1. In6Ga2Te3Se3S2 (Cm): PBEsol+D3 (remark: doubtful: it includes the strain energy of another functional's geometry) ΔE_mix vs. R3m In3GaSe3S and R3m In3GaTe3S 5.789 meV/atom